Computed values

HSE06 on r²SCAN geometries run on amorphous gallium zinc oxide with an atomic Ga:Zn ratio of 1:1, Ga atom (bonded to 4 O; 1.73 Å from the defect) at an O vacancy (charge +2; the missing O was bonded to 2 Ga and 1 Zn; nearest metals Ga at 1.7 Å, Ga at 2.0 Å, Zn at 2.3 Å, Ga at 2.6 Å and Ga at 2.7 Å) (remark: such values missed their lab check; a learned potential made the glass) finished: C_Q(⁷¹Ga) = 17.2 MHz
LAK on r²SCAN geometries run on amorphous In-Ga-Zn oxide (In:Ga:Zn = 2:3:1), Ga atom (bonded to 4 O; 3.08 Å from the defect) at interstitial H (charge +1; as a hydroxyl; nearest metals Zn at 2.3 Å, Ga at 2.6 Å, In at 2.6 Å, In at 2.7 Å and Ga at 2.9 Å) (remark: such values missed their lab check; a learned potential made the glass) finished: C_Q(⁷¹Ga) = 17.0 MHz
r2SCAN run on amorphous gallium zinc oxide with an atomic Ga:Zn ratio of 5:1, Ga atom (bonded to 4 O at 1.83 to 1.91 Å), undefected host, quenched structure no. 6 (remark: such values missed their lab check; a learned potential made the glass) finished: C_Q(⁷¹Ga) = -18.7 MHz, asymmetry parameter η of the electric field gradient tensor = 0.58
HSE06 on r²SCAN geometries run on amorphous indium gallium oxide with an atomic In:Ga ratio of 1:1, Ga atom (bonded to 3 O and 1 H; to 4 O without the defect; 1.75 Å from the defect) at an O vacancy holding two H (charge +2; as one H on metal and a hydroxyl; the missing O was bonded to 3 Ga; nearest metals Ga at 1.9 Å, Ga at 2.0 Å, Ga at 2.4 Å, In at 3.3 Å and Ga at 3.3 Å) (remark: such values missed their lab check; a learned potential made the glass) finished: C_Q(⁷¹Ga) = 28.2 MHz